Computed values

[HSE06 on r2SCAN geometries] amorphous Ga-Zn oxide (Ga:Zn = 2:1), O atom (of those within 4 Å) whose 1s level changes most at an O vacancy holding one H (charge +1) (remark: such values missed their lab check; a learned potential made the glass; some sites include a lasting rearrangement of the glass): ¹⁷O quadrupole coupling constant magnitude C_Q averaged over the 8 sites where the ¹⁷O bonds to 3 Ga = 5.89 MHz, mean absolute ¹⁷O NQCC (C_Q) for the 4 sites with a first coordination shell of 1 Ga and 2 Zn = 5.18 MHz
[LDA on r2SCAN+rVV10 geometries] 180° domain wall on (010) in ferroelectric orthorhombic Pca2_1 Hf0.5Zr0.5O2 with Y substituted for Hf at the wall, tetragonal pattern kept, polar layers in register, cation planes ordered alternately along c, -1% biaxial strain transverse to the polar axis, charge -1, defect at (0, 0, 0) (non-polar parent cell), 1 defect per 53 Å² of wall, path with O staying inside its cation tetrahedron (remark: not checked against measurements; the wall slides freely from some places; uncorrected for its images' field, which can attract the wall): overall activation energy for the domain wall to cross the defect, easier direction = 0.434 eV, overall activation energy for the domain wall to cross the defect, harder direction = 0.533 eV
[a mean-field microkinetic model on r2SCAN+rVV10//rev-vdW-DF2 (worse than guessing on published processes)] thermal Ni(EtCp)2/H2O2 ALD of Ni on Ni(111), doses: 10 Pa for 2 s then 100 Pa for 10 s, with 5 s purges (remark: this model missed its lab check; the model has no sink for the precursor's carbon, so any that stays limits growth): ALD window lower temperature limit, 50–400 °C scan = 275 °C
[DD-PBE0 on HSE06 geometries] carbon [Fd-3m], Be–N defect pair (Be_C–N_C), Q = 0, S = 1/2, point group ~Cs: summed spin population Σρ(Be) = 0.12 electrons, summed spin population Σρ(C) = 0.88 electrons, summed spin population Σρ(N) = 0.00 electrons
[HSE06 on r2SCAN+rVV10 geometries] Pca21-phase HfO2 doped with 6.25% Al and 6.25% Gd (cation-site basis) and containing 3.12% compensating O vacancies (O-site basis), stress-free, one SQS (Hf28Al2Gd2O62), homogeneous switching, polar layers become spacers and spacers become polar (remark: not checked against measurements; the polar phase is strongly distorted): activation barrier for ferroelectric switching = 34.4 meV per formula unit
[TASK on r2SCAN geometries] F-43m GaSb host with selenium incorporated at 1.56% of the antimony lattice positions (2.7×10²⁰ cm⁻³), ordered neutral dopants, r2SCAN+rVV10 lattice parameters of the pristine host, spin-orbit coupling neglected (remark: not checked against measurements): energy shift of the top of the valence band on doping, with the cores of the host atoms lined up = -0.041 eV, unfolded weight at the valence band edge Ev = 98 %, Se contribution to the valence band maximum = 0.5 %, dopant-induced CB edge shift (host-core reference) = -0.250 eV, conduction-band-edge spectral weight after doping = 53 %, Se contribution to the conduction band minimum = 3.9 %
[transition-state theory with Eckart tunneling on PBE0-D3(BJ)//ωB97X-D3(BJ)] gas-phase ligand exchange Rh(C2H4)2(acac) + SiH3N(CH3)2 → Rh(N(CH3)2)(C2H4)2 + SiH3OC(CH3)(CHC(CH3)(O)), acac: acetylacetonate (remark: not checked against measurements; in ωB97M-V at 300 °C it's limited by the products' separation, so only an upper bound): log₁₀ of the second-order rate constant (cm³ molecule⁻¹ s⁻¹) in the infinite-pressure limit at 100 °C = -29.8, log₁₀ of the second-order rate constant (cm³ molecule⁻¹ s⁻¹) in the infinite-pressure limit at 200 °C = -25.3, log₁₀ of the second-order rate constant (cm³ molecule⁻¹ s⁻¹) in the infinite-pressure limit at 300 °C = -23.2, log₁₀ of the second-order rate constant (cm³ molecule⁻¹ s⁻¹) in the infinite-pressure limit at 400 °C = -22.2
[HISS] an In vacancy near the interface of Al2O3 on In-terminated InP(001), 3.5 Å into the InP from interface 1, the upper cation-terminated (001) face of InP against Al2O3, at a site bonded to 4 P (remark: one site in one model; the defect moves or rebonds away from this site; includes a wider rearrangement of the stack; the same calculation in HSE06 missed its lab check): effective U for charge state 0 = 0.28 eV, effective U for charge state -1 = 0.12 eV
[r2SCAN+rVV10 + harmonic transition-state theory on rescaled r2SCAN geometries and vibrations] molybdenum mononitride [Pnma], Ar_i diffusion, kick-out configuration with Ar in place of N at the energy minimum, transport along the fastest axis [010] (remark: not checked against measurements; the small cell strains the interstitial, raising its energy; the barrier along one axis is at rougher settings; one hop wasn't confirmed by a DFT saddle, so a barrier may be higher; most of the impurity would be trapped at vacancies, so a measured diffusivity would be lower): log₁₀ D (D in m²/s) at 100 °C = -38.1, log₁₀ D (D in m²/s) at 400 °C = -24.5, log₁₀ D (D in m²/s) at 800 °C = -18.1, apparent activation energy of the diffusion coefficient at 400 °C = 2.26 eV, log10 of the diffusion pre-exponential factor D0 (m²/s) at 400 °C = -7.5
[HSE06-D3(BJ) on r2SCAN+rVV10 geometries] antiparallel bilayer with MgCl2 over ZrS2 in the intermediate stacking half-way from AbC AcB to AbC BaC, stacking sequence read from the bottom up, capital letters denote anions, lattice-matched by strain (remark: not checked against measurements): electrostatic potential difference (vacuum above minus vacuum below) = 61.1 mV
[DFT-PBEsol] β-phase Si3N4 (0001) surface with areal densities of 6.0 NH2/nm² and 6.0 NH/nm², band of the Si-C stretch of CH3 bonded to Si (the lower in wavenumber of 2 such; one mode per cell) at the reacting site after the step N-H* + SiMe2(NMe2)2 → N-SiMe(NMe2)2* + CH4, lateral cell size 1.5 nm² (remark: not checked against measurements; the product may have lower forms; rough, from few k-points): infrared band strength per cell, summed over the two in-plane axes = 63 km/mol
[DFT-PBEsol] NiAl [Pm-3m], randomly placed Ru atoms on Ni sites, 11.8 per 100 lattice sites, or 24% of the Ni sites: RMS atomic displacement from lattice sites = 0.04 angstrom, greatest principal strain in any simulation cell with respect to the perfect crystal of equal volume, uncertain by ≤2 points = 0.4 %
[DD-PBE0 on HSE06 geometries] α-alumina [R-3c], Hf–Mg defect pair (Hf_Al–Mg_Al), charge -1, spin 1/2, about C3 symmetry, nucleus: Mg with 6 O at 1.96 to 2.13 Å, part of the defect, 2.78 Å from the atom with the most spin: ²⁵Mg NQCC = 4.18 MHz, atomic spin population (Voronoi partitioning) = 0.013 electrons
[HSE06 on r2SCAN geometries] amorphous Ga2O3, O atom (bonded to 4 Ga; 2.99 Å from the defect) at interstitial H (charge +1; as a hydroxyl; nearest metals Ga at 2.3 Å, Ga at 2.6 Å, Ga at 2.7 Å, Ga at 2.7 Å and Ga at 2.9 Å) (remark: such values missed their lab check; a learned potential made the glass): oxygen-17 quadrupolar coupling C_Q = -2.50 MHz
[HSE06-D3(BJ)//r2SCAN+rVV10] α-quartz SiO2(0001) with 9.7 geminal silanols per nm², etch step (*O)2SiF2 + ClF3(g) → (*O)SiF3 + *OClF2 (ClF3 breaking the Si-O back bond), 1.44 nm² cell (remark: r2SCAN+rVV10 missed its lab check on barriers; a lower path may exist): activation energy Ea with respect to the adsorbed reactant state = 1.63 eV, E(TS) − E(separated reactants) = 1.16 eV, reverse activation energy = 0.45 eV, ΔE‡_overall (maximum of Ej − Ei with state j after state i) = 1.63 eV
[r2SCAN+rVV10] amorphous SiOCN with 11% H (modelled as Si40O40N18C10H14), reaction Si-C + HBr → Si-Br + H-C of one molecule with one Si-C bond, at one 1.88 Å bond picked as typical, with the attacked Si bonded to 2 O, 1 N and 1 C, and the leaving C to 2 H and 2 Si at angles of 106°, 106° and 129° to the bond (remark: the glass is a bond-switching model; rough, as the saddle's unstable mode wasn't resolved): ΔZPE‡ relative to the separated gas molecule and glass host = 0.02 eV
[HSE06 on r2SCAN geometries] amorphous multicomponent oxide with In, Ga and Zn cations in a mole ratio of 1:1:2, Zn atom (bonded to 4 O; 2.59 Å from the defect) at interstitial H (charge -1; as a hydroxyl; nearest metals Zn at 2.4 Å, Zn at 2.5 Å, Zn at 2.6 Å, Zn at 2.7 Å and In at 2.8 Å) (remark: such values missed their lab check; a learned potential made the glass; it may ionize in a larger cell; metals trap two of the electrons, and in HSE06 such forms are almost never as stable as charge +1): ⁶⁷Zn C_Q = 22.1 MHz
[DFT-r2SCAN] added W atom in a-GeSe, q = +5, average of the lowest-energy sites of the cells (remark: this method missed its lab check; a learned potential made the glass): NN distance around W = 2.49 angstrom
[DFT-r2SCAN] vacant Si site on the Si-terminated (112) facet of WSi2 in the C11b structure, surface atoms displaced to the lowest-energy structure found in the as-cut cell (remark: not checked against measurements; may depend on the cell's size; this form of the face wouldn't be stable in equilibrium): attempt frequency ν0 (Vineyard) across [11-1] = 3.3 THz, TS imaginary frequency, magnitude, across [11-1] = 3.3 THz
[r2SCAN+rVV10] bare Mo(110) surface, surface Mo atom (bonded to 10 Mo, and to I of the adsorbate; level with the adsorbate-free surface's top heavy atom; one of 2 alike) beside intact adsorbed HI, θ = 0.89 nm⁻² (remark: at best metastable, as a reacted form is lower): smallest bond length d(Mo–Mo) = 2.68 angstrom, longest Mo–Mo bond length = 3.16 angstrom, Mo(surface)-I(adsorbate) bond distance = 2.84 angstrom
[r2SCAN-D4/SMD//B3LYP-D4] Si-Ge bond breaking by NH2O⁻(aq) in SiGe modeled as a SiH2(OH)-GeH3 cluster, microsolvated by 3 extra waters, 1 mol/L etchant, associative route (remark: this method missed its lab check): ΔG of the product complex vs. separated reactants (25 °C) = -92.4 kJ mol⁻¹
[DFT-r2SCAN] amorphous GaZnO_x (Ga/Zn = 1/1), O atom (of a hydroxyl; neighbours Ga at 1.95 Å (which has 5 O), Zn at 2.07 Å (5 O); H at 0.976 Å; 0.98 Å from the defect) at an O vacancy holding two H (charge +2; as one H on metal and a hydroxyl; the missing O was bonded to 2 Ga and 1 Zn; nearest metals Ga at 1.5 Å, Zn at 2.4 Å, Ga at 2.5 Å, Zn at 3.1 Å and Zn at 3.3 Å) (remark: not checked against measurements; a learned potential made the glass; without the cell's charged background, about 0.2 eV higher per unit of positive charge; with the core hole its sign may differ): O 1s binding energy shift in the initial-state approximation, relative to the O mean in the pristine film = 0.52 eV, initial-state O 1s core-level shift (CLS) from the same atom's binding energy in the pristine structure = 1.21 eV
[harmonic transition-state theory on optB88-vdW//rev-vdW-DF2] *Al(CH3)2Cl2 → *Al(CH3)Cl2 + *CH3 on the Al-terminated (10-11) facet of Ni2Al3 (remark: the same calculation in rev-vdW-DF2 missed its lab check on barriers): decadic logarithm of the forward rate coefficient in s⁻¹ at 200 °C = 6.9, decadic logarithm of the forward rate coefficient in s⁻¹ at 300 °C = 7.7, decadic logarithm of the forward rate coefficient in s⁻¹ at 400 °C = 8.3, base-10 logarithm of the per-site reverse rate constant in s⁻¹ at 300 °C and unit coverages = 1.3
[RPBE on rescaled r2SCAN geometries] gold [Fm-3m], cleavage along the (110) plane, 2.92 Å × 8.25 Å simulation cell, separated along a stepped cut (remark: not checked against measurements): relaxed cleavage energy (sum over both faces, most stable structure found in r2SCAN) = 1.21 J/m^2